Computed values

H-covered AlN(0001), reaction N2H4(g) + H* → N2H3* + H2(g) (exchange with a surface group; the molecule's H atom bonds to the surface group's H atom, and the rest of the molecule stays on the surface) at a surface Al atom, H on three of every four top atoms, 1.00 nm² cell by transition-state theory on HSE06-D3(BJ)//r2SCAN+rVV10 (remark: not checked against measurements) -> log10 of the rate constant of crossing the barrier in s⁻¹ (from the adsorbed state, 1100 °C) 11.3, log10 of the rate constant of crossing the barrier in s⁻¹ (from the adsorbed state, 1350 °C) 11.6, log10 of the rate constant of crossing the barrier in s⁻¹ (from the adsorbed state, 1600 °C) 11.8
amorphous In-Ga-Zn oxide (In:Ga:Zn = 4:1:1), Zn atom (bonded to 4 O at 1.90 to 2.05 Å), defect-free, quenched sample 6 by r2SCAN with semicore states (remark: such values missed their lab check; a learned potential made the glass) -> quadrupole coupling C_Q of ⁶⁷Zn -15.6 MHz
MgO in Fm-3m, Na on Mg's site next to Sc on Mg's site, charge 0 by r²SCAN (remark: such values missed their lab check) -> initial-state O 1s binding-energy shift from the perfect crystal (mean over 2 atoms 1.6 Å from the defect's centre) 0.16 eV, initial-state O 1s binding-energy shift from the perfect crystal (mean over 2 atoms 2.6 Å from the defect's centre, the lower in value of 2 sorts there) -0.46 eV, initial-state O 1s binding-energy shift from the perfect crystal (mean over 2 atoms 2.6 Å from the defect's centre, the higher in value of 2 sorts there) 0.55 eV, initial-state O 1s binding-energy shift from the perfect crystal (mean over 2 atoms 3.4 Å from the defect's centre, the lower in value of 2 sorts there) -0.53 eV, initial-state O 1s binding-energy shift from the perfect crystal (mean over 2 atoms 3.4 Å from the defect's centre, the higher in value of 2 sorts there) 0.46 eV
sinoite (Si2N2O), nearest-neighbor C_N–C_N pair, defect charge of +2 by r²SCAN -> Bader charge of Si (one atom 1.7 Å from the defect's centre) 2.96 e, Bader charge of Si (one atom 2.2 Å from the defect's centre) 3.07 e, Bader charge of Si (one atom 2.3 Å from the defect's centre) 3.07 e, Bader charge of Si (one atom 2.5 Å from the defect's centre) 3.06 e, Bader charge of N (one atom 2.6 Å from the defect's centre) -2.30 e, Bader charge of O (one atom 2.8 Å from the defect's centre) -1.62 e
WCl5 adsorbed on bare Ti(0001), coverage 0.84 per nm², intact by r2SCAN+rVV10 (remark: the slab's magnetism is unchecked; the slab's magnetism is probably much exaggerated; at best metastable, as a reacted form is lower in r2SCAN+rVV10; some Bader basins are ill defined) -> net Bader charge on the adsorbate -3.14 e
tetragonal WSi2 in I4/mmm, #139, V_Si–F complex, F coordination: 1 W + 4 Si, incl. E_f of the Si vacancy, μ_F from F2(g), μ_Si from elemental Si by r²SCAN (remark: not checked against measurements; vacancy energies converge slowly with the cell's size in this crystal) -> solution energy (without zero-point energy) 0.49 eV, solution energy (with zero-point energy) 0.51 eV
amorphous Ga2O3, O atom (bonded to 3 Ga; 3.70 Å from the defect) at an O vacancy (charge 0; the missing O was bonded to 2 Ga; nearest metals Ga at 1.4 Å, Ga at 1.6 Å, Ga at 2.7 Å, Ga at 3.6 Å and Ga at 3.6 Å) by r²SCAN (remark: not checked against measurements; a learned potential made the glass; with the core hole its sign may differ) -> initial-state O 1s binding-energy shift (relative to its element's mean in the defect-free film) 0.32 eV, initial-state O 1s binding-energy shift (relative to the same atom without the defect) -0.07 eV
pristine (001) facet of m-HfO2, surface Hf atom (bonded to 4 O, and to 2 Cl of the adsorbate; 0.8 Å below the adsorbate-free surface's top heavy atom) beside reacted TaCl5 (split into Cl4Ta (on Hf and O) and Cl (on Hf)), at a coverage of 0.95/nm² by PBEsol ΔSCF on r2SCAN+rVV10 geometries (remark: its lab check passed, but had no case like this; the surface is metastable, as it has a lower form; its calibration, in a metal, may not carry over; other products may be lower; less sure for a transition metal in a compound) -> core-level Hf 4f7/2 binding energy (from the vacuum level of the adsorbate-free surface, calibrated to one measured line) 21.99 eV